compound; system; theory; remark; result
thermal ALD growth of TiAl on Al-terminated γ-phase TiAl(110) by successive exposures to Ti(CH3CH(CH3)O)4, Al(CH3)3 and then H2; doses: 10 Pa for 2 s then 100 Pa for 10 s then 100 Pa for 10 s, with 5 s purges; a mean-field microkinetic model on optB88-vdW//rev-vdW-DF2 (worse than guessing on published processes); "this model missed its lab check; the model has no sink for the precursor's carbon, so any that stays limits growth; saturation is unsure, as dense layers rebuild the surface; no growth of TiAl, with solid TiC favoured; that may be false, as this functional puts deposition too far uphill; not yet steady"; "net Al GPC at 100 °C -0.0058 atoms/nm²; net Ti GPC at 100 °C 0.00 atoms/nm²; net Al GPC at 200 °C 0.00 atoms/nm²; net Ti GPC at 200 °C 0.00 atoms/nm²; net Al GPC at 300 °C 0.016 atoms/nm²; net Ti GPC at 300 °C 0.00 atoms/nm²"
thermal ALD of RuAl on Al-terminated RuAl(100) from RuCp2, then Al(CH3)3, then H2; doses: 10 Pa for 2 s then 100 Pa for 10 s then 100 Pa for 10 s, with 5 s purges; a mean-field microkinetic model on RPBE//rev-vdW-DF2 (worse than guessing on published processes); "this model missed its lab check; the model has no sink for the precursor's carbon, so any that stays limits growth; no growth of RuAl, with solid C favoured; that may be false, as this functional puts deposition too far uphill; not yet steady"; "net Al GPC at 200 °C 0.00 atoms/nm²; net Ru GPC at 200 °C 0.00 atoms/nm²"
thermal atomic layer deposition of Al3Ta from Ta(CH3O)5 followed by Al(CH3)3 on the Al-terminated Al3Ta(110) surface; doses: 10 Pa for 2 s then 100 Pa for 10 s, with 5 s purges; a mean-field microkinetic model on r2SCAN+rVV10//rev-vdW-DF2 (worse than guessing on published processes); "this model missed its lab check; the model has no sink for the precursor's carbon, so any that stays limits growth; saturation is unsure, as dense layers rebuild the surface; the cycles deposit an excess of the co-reactant's metal, with solid Al2O3 favoured; the co-reactant alone keeps depositing its own metal"; "net Al GPC at 400 °C 57 atoms/nm²; net Ta GPC at 400 °C 0.00 atoms/nm²"
thermal atomic layer deposition of Al3Ti from TiF4 followed by AlH(CH3)2 on the Al-terminated Al3Ti(110) surface; doses: 10 Pa for 2 s then 100 Pa for 10 s, with 5 s purges; a mean-field microkinetic model on RPBE//rev-vdW-DF2 (worse than guessing on published processes); "this model missed its lab check; saturation is unsure, as dense layers rebuild the surface; the cycles deposit an excess of the co-reactant's metal; the amount may depend on the film's assumed reach; the co-reactant alone keeps depositing its own metal"; "net Al GPC at 400 °C 25000 atoms/nm²; net Ti GPC at 400 °C 0.00 atoms/nm²"
Ir(acac)(CO)2/Al(CH3)3/H2 thermal ALD process for IrAl on Al/Ir-terminated IrAl(110); doses: 10 Pa for 2 s then 100 Pa for 10 s then 100 Pa for 10 s, with 5 s purges, acac: acetylacetonate; a mean-field microkinetic model on r2SCAN+rVV10//rev-vdW-DF2 (worse than guessing on published processes); "this model missed its lab check; growth from the precursor alone may be false; the model has no sink for the precursor's carbon, so any that stays limits growth; no growth of IrAl, with solid Al2O3 favoured; that may be false, as this functional puts deposition too far uphill; not yet steady"; "net Al GPC at 200 °C 0.0055 atoms/nm²; net Ir GPC at 200 °C 0.012 atoms/nm²"
thermal-mode ALD of NiAl, step 1 Ni(PF3)4, step 2 AlI3, step 3 H2, on the NiAl(110) growth surface with both Al and Ni in the terminating layer; doses: 10 Pa for 2 s then 100 Pa for 10 s then 100 Pa for 10 s, with 5 s purges; a mean-field microkinetic model on rev-vdW-DF2 (worse than guessing on published processes); "this model missed its lab check; no growth of NiAl; that may be false, as this functional puts deposition too far uphill"; "net Al GPC at 400 °C 0.00 atoms/nm²; net Ni GPC at 400 °C 0.00 atoms/nm²"
thermal-mode ALD of CoAl, step 1 Co(CO)3(NO), step 2 AlI3, step 3 H2, on the CoAl(110) growth surface with both Al and Co in the terminating layer; doses: 10 Pa for 2 s then 100 Pa for 10 s then 100 Pa for 10 s, with 5 s purges; a mean-field microkinetic model on optB88-vdW//rev-vdW-DF2 (worse than guessing on published processes); "this model missed its lab check; growth from the precursor alone may be false; the model has no sink for the precursor's carbon, so any that stays limits growth; saturation is unsure, as dense layers rebuild the surface; self-limited growth, with solid AlN favoured"; "net Al GPC at 400 °C 1.2 atoms/nm²; net Co GPC at 400 °C 1.2 atoms/nm²"
thermal ALD of CuAl2 on Al-terminated θ-CuAl2(001) from Cu(P(CH3)3)Cp, then Al(CH3)3; doses: 10 Pa for 2 s then 100 Pa for 10 s, with 5 s purges; a mean-field microkinetic model on optB88-vdW//rev-vdW-DF2 (worse than guessing on published processes); "this model missed its lab check; the precursor already loosens a ligand as it lands; the model has no sink for the precursor's carbon, so any that stays limits growth; saturation is unsure, as dense layers rebuild the surface; self-limited growth, off the film's composition, with solid C favoured"; "net Al GPC at 300 °C 0.28 atoms/nm²; net Cu GPC at 300 °C 0.73 atoms/nm²"